Calculated properties

According to DFT-r2SCAN, ScNi<sub>4</sub>Sn in F-43m has a volumetric mass density of 8.29 g/cm3, a ΔE vs. competing phases of -20 meV per atom, a crystal binding energy relative to isolated atoms of 4.67 eV atom⁻¹ and a total density of states (TDOS) at E<sub>F</sub> of 0.72 per eV per atom.
According to DFT-HSE06, Li<sub>2</sub>SnPoO<sub>6</sub> in R3 has a computed minimum direct energy gap of 2.52 eV.
According to our DFT code (r2SCAN), magnesium-doped AlSb with a dopant concentration of 10^18.5 cm⁻³, grown at 525 °C with anion share 0.5 and a hydrogen partial pressure of 10^−2.5 bar has a log₁₀ of the valence-band hole concentration in cm⁻³ of 18.50, a log₁₀ solid solubility (cm⁻³) of 19.08 and a thermodynamic supersaturation of -0.187 eV.
At the DFT-HSE06 level, La<sub>4</sub>AsO<sub>4</sub>I in Cmmm shows a computed minimum direct energy gap of 2.45 eV.
At the Quantum ESPRESSO (PBE, equivalent core) level, the −0.5%-strained H<sub>3</sub>C–Si–Si(O)(O)–F dimer configuration shows a Si(2p) core-electron binding energy shift at the left atom of 0.56 eV.
At the DFT-r2SCAN level, InAsO4·H2O in P-1 shows an optical dielectric constant calculated with r2SCAN of 3.12.
At the VASP (PBE+U) level, MnO/MgO/Mo(100) under 1.2% compressive strain shows a workfunction of 2.25 eV, a ΔE<sub>ord</sub> of 12.1 meV and an interfacial work of separation of 2.14 J m-2.
According to DFT-r2SCAN, CsIr<sub>2</sub>Sn<sub>2</sub> in I4/mmm has a volumetric mass density of 8.76 g/cm3, a ΔE vs. competing phases of 131 meV per atom, a crystal binding energy relative to isolated atoms of 4.43 eV atom⁻¹ and a total density of states (TDOS) at E<sub>F</sub> of 0.40 per eV per atom.